Computed values

We ran r2SCAN on cristobalite-type PON in I2_12_12_1, orthorhombic and found that its G is 60 GPa and its E is 133 GPa.